First-principles data

Calculations on the Ag interstitial (Ag_i) in macedonite (lead(II) titanate) with r2SCAN with HSE06 band edges (remark: a lower state may be missing; such peaks were too low in GaN) yield an Eem (radiative e⁻ capture, initial charge +3) of 1.42 eV.
Calculations on an I substitutional on P (IP) in ordered In0.25Al0.75P (space group P-43m) (ordered alloy) with r2SCAN with HSE06 band edges (remark: such peaks were too low in GaN) yield a peak emission energy Eem for hole capture at charge 0 (if radiative) of 1.68 eV.
With r2SCAN+rVV10 with HSE06 band edges, we obtain for a Sn substitutional on Mg (SnMg) in ordered Mg0.75Cd0.25Te (space group P-43m) (ordered alloy) (remark: such peaks were too low in GaN) an Eem (radiative e⁻ capture, initial charge +1) of 1.05 eV.
With r2SCAN with HSE06 band edges, we obtain for a Zr substitutional on Al (ZrAl) in ordered Ga0.875Al0.125As (space group F-43m) (ordered alloy) (remark: such peaks were too low in GaN; this method missed its lab check on levels) a peak emission energy Eem for hole capture at charge 0 (if radiative) of 1.04 eV.
Calculations on Si on Al's site in InAl3As4 (space group P-43m) (an ordered alloy) with r2SCAN with HSE06 band edges (remark: such peaks were too low in GaN; this method missed its lab check on levels) yield a peak emission energy Eem for hole capture at charge -1 (if radiative) of 0.81 eV.
Calculations on the Mn interstitial (Mn_i) in ordered Ga0.25Al0.75P (space group P-43m) (ordered alloy) with r2SCAN with HSE06 band edges (remark: a lower state may be missing; such peaks were too low in GaN) yield a peak emission energy Eem for hole capture at charge +1 (if radiative) of 1.19 eV.
Calculations on the N interstitial (N_i) in ordered Mg0.25Zn0.75Se (space group P-43m) (ordered alloy) with r2SCAN with HSE06 band edges (remark: a lower state may be missing; such peaks were too low in GaN) yield a peak emission energy Eem for hole capture at charge -1 (if radiative) of 0.86 eV.
With r2SCAN with HSE06 band edges, we obtain for a C substitutional on Mg (CMg) in sellaite (magnesium difluoride) (remark: such peaks were too low in GaN) an Eem (radiative e⁻ capture, initial charge +1) of 2.05 eV.
With r2SCAN with HSE06 band edges, we obtain for an Au substitutional on Ti (AuTi) in rhombohedral barium metatitanate (remark: a charge may not be stable; such peaks were too low in GaN) an Eem (radiative e⁻ capture, initial charge 0) of 0.95 eV.
Calculations on a vanadium substitutional on Zn in zinc-blende ZnTe with r2SCAN+rVV10 with HSE06 band edges (remark: such peaks were too low in GaN; this method missed its lab check on levels) yield an Eem (radiative e⁻ capture, initial charge +1) of 1.29 eV.
With r2SCAN with HSE06 band edges, we obtain for a Rh substitutional on Zn (RhZn) in zinc-blende ZnS (space group F-43m) (remark: such peaks were too low in GaN) a peak emission energy Eem for hole capture at charge -1 (if radiative) of 1.98 eV.
Calculations on Ag on Al's site in GaAl7N8 (space group Cm) (an ordered alloy, on the 2a site with 4 N neighbours at a mean 1.90 Å) with r2SCAN with HSE06 band edges (remark: such peaks were too low in GaN) yield a peak emission energy Eem for hole capture at charge -2 (if radiative) of 2.15 eV.
Calculations on a Re substitutional on In (ReIn) in ordered In0.5Al0.5P (space group P-4m2) with r2SCAN with HSE06 band edges (remark: such peaks were too low in GaN) yield an Eem (radiative e⁻ capture, initial charge +1) of 1.30 eV.